Computed values

Crystal; Space group; System; Method; Computed band gap [eV]
BaPbF6; R-3; +4.5% [1-100]/[0001] shear strain; LAK; 3.95
Mg4SSe3; Pm-3m; at 9 GPa; r²SCAN; 2.76